At the ωB97X-D3(BJ) level, gaseous TiCl4(CO)⁺ (doublet, cation of: carbonyltetrachlorotitanium) shows a zero-point energy of 0.368 eV, a lowest harmonic wavenumber of 43 cm-1 and a highest harmonic wavenumber of 2357 cm-1.
At the ωB97X-D3(BJ) level, gaseous Hf(OMe)⁺ (singlet, cation of: methoxohafnium) shows a zero-point energy of 1.141 eV, a lowest harmonic wavenumber of 171 cm-1 and a highest harmonic wavenumber of 3204 cm-1.
According to ωB97X-D3(BJ), gaseous Ru(dmpd)2 (name: bis(2,4-dimethylpentadienyl)ruthenium) has a zero-point energy of 8.874 eV.
At the ωB97X-D3(BJ) level, gaseous Al(OH) (name: hydroxoaluminium) shows a zero-point energy of 0.314 eV.
At the ωB97X-D3(BJ) level, gaseous MgMe2 (name: dimethylmagnesium) shows a zero-point energy of 1.873 eV.
According to ωB97X-D3(BJ), gaseous nPrOH (name: 1-propanol) has a zero-point energy of 2.978 eV.
According to ωB97X-D3(BJ), gaseous ReI2⁺ (quintet, cation of: rhenium diiodide) has a zero-point energy of 0.035 eV.
At the ωB97X-D3(BJ) level, gaseous SiCpF2 (name: (cyclopentadienyl)difluorosilicon) shows a zero-point energy of 2.449 eV.
At the ωB97X-D3(BJ) level, gaseous MoO2(NH2)2⁻ (doublet, anion of: diamidodioxomolybdenum) shows a zero-point energy of 1.519 eV.
At the ωB97X-D3(BJ) level, gaseous Ge(OH)(dmamp) (name: (1-dimethylamino-2-methyl-2-propoxo)(hydroxo)germanium) shows a zero-point energy of 5.890 eV.
According to ωB97X-D3(BJ), gaseous Ir(NO) (name: nitrosyliridium) has a zero-point energy of 0.212 eV.
At the ωB97X-D3(BJ) level, gaseous S(OH)⁻ (singlet, anion of: hydroxosulfur) shows a zero-point energy of 0.351 eV.
At the ωB97X-D3(BJ) level, gaseous FSO3H⁻ (doublet, in loosely held pieces, anion of: fluorosulfonic acid) shows a zero-point energy of 0.644 eV, a lowest harmonic wavenumber of 31 cm-1 and a highest harmonic wavenumber of 3146 cm-1.
According to ωB97X-D3(BJ), gaseous InHBr (name: bromohydridoindium) has a zero-point energy of 0.143 eV.
According to ωB97X-D3(BJ), gaseous AlCl2(dmae) (name: dichloro(2-dimethylaminoethoxo)aluminium) has a zero-point energy of 4.122 eV.
According to ωB97X-D3(BJ), gaseous CrF3 (name: chromium trifluoride) has a zero-point energy of 0.166 eV.
At the ωB97X-D3(BJ) level, gaseous Ta(NtBu)F2 (name: (tert-butylimido)difluorotantalum) shows a zero-point energy of 3.561 eV.
At the ωB97X-D3(BJ) level, gaseous MoF5(SMe)⁻ (doublet, anion of: pentafluoro(methanethiolato)molybdenum) shows a zero-point energy of 1.363 eV.
At the ωB97X-D3(BJ) level, gaseous Ta(NtBu)(NEtMe)⁻ (doublet, anion of: (tert-butylimido)(ethylmethylamido)tantalum) shows a zero-point energy of 6.401 eV.
According to ωB97X-D3(BJ), gaseous Si(OH)(OMe)3 (name: hydroxytrimethoxysilane) has a zero-point energy of 3.917 eV.
According to ωB97X-D3(BJ), gaseous HfF4(thf) (name: tetrafluoro(tetrahydrofuran)hafnium) has a zero-point energy of 3.482 eV.
At the ωB97X-D3(BJ) level, gaseous MnMe(CO)2⁻ (quartet, anion of: dicarbonyl(methyl)manganese) shows a zero-point energy of 1.305 eV.
According to ωB97X-D3(BJ), gaseous SiF3(OPh)⁻ (doublet, anion of: trifluoro(phenoxy)silane) (remark: the ion is at best metastable) has a zero-point energy of 2.807 eV.
According to ωB97X-D3(BJ), gaseous SiHMe2Cl⁻ (doublet, anion of: chlorodimethylsilane) (remark: the ion is at best metastable) has a zero-point energy of 2.200 eV.